L21 AlCo2Zr was studied in HSE06, where its theoretical bandgap equals 0.0 eV.

Within HSE06, IrLu2Ru [#225] is found to have a theoretical bandgap of 0.0 eV.

Ga2InSe2Te [#156] (P = 1 GPa) was studied in M06-HF, where its theoretical bandgap equals 5.4 eV.

Within evGW@r2SCAN, CO2 phase III is found to have a theoretical bandgap of 11.6 eV.

URhGa5 [P4/mmm] (+1.6% uniaxial strain along [100]) was studied in HSE06, where its theoretical bandgap equals 0.0 eV.

Within LDA (VWN), AgAlPtRu [#216] is found to have a theoretical bandgap of 0.0 eV.

Within HSEsol, As2Bi2Hf3Sc [#156] is found to have a theoretical bandgap of 0.0 eV.

Within r2SCAN, wurtzite CdSe [P63mc] (+6.75% shear strain between [0001] and [11-20]) is found to have a theoretical bandgap of 1.0 eV. Measurements on unstrained CdSe (hexagonal, P63mc) find a band gap of 1.74 eV.

CdCl6CsSc [#149] was studied in LMBJ, where its theoretical bandgap equals 4.9 eV.

Within DD-r2SCANH+SOC, W2S3Se [R3m] (-2.4% biaxial strain in the (0001) plane) is found to have a theoretical bandgap of 1.3 eV.

Within OFR2, In3Ga4AlAs8 [Pm] (+1% biaxial strain in the (010) plane) is found to have a theoretical bandgap of 0.0 eV.

Within SOGGA, 4H-Ge (+2% strain applied along the [0001] axis) is found to have a theoretical bandgap of 0.0 eV.

Hg2Se3Te2Zn3 [#8] was studied in B3LYP, where its theoretical bandgap equals 1.0 eV.

Within HSE06, CdCu2Ga2S6Zn [#1] (+1.2% (001) biaxial strain) is found to have a theoretical bandgap of 1.6 eV.

CoPtRu5Ta5 [#44] (+4.5% [010]/[001] shear strain) was studied in PBEsol, where its theoretical bandgap equals 0.0 eV.

Within evGW0@r2SCAN, O8PbRb2Se2 [#166] is found to have a theoretical bandgap of 6.5 eV.